Computed values

When a surface Hf atom (bonded to 5 O and N, and to O of the adsorbate; 1.3 Å below the adsorbate-free surface's top heavy atom) beside reacted W(CO)6 (turned into C6H2NO6W (with NH2 from the slab, on Hf)) on aminated (001) surface of monoclinic HfO2 with 3.8 bridging NH2 and 3.8 bridging OH groups per nm² (coverage 0.95 × 10¹⁴ cm⁻²) is calculated with HSE06 ΔSCF on r²SCAN+rVV10 geometries (remark: its lab check passed, but had no case like this; the surface is metastable, as it has a lower form; its calibration, in a metal, may not carry over; other products may be lower; less sure for a transition metal in a compound), the core-level Hf 4f7/2 binding energy (from the vacuum level of the adsorbate-free surface, calibrated to one measured line) is 20.62 eV.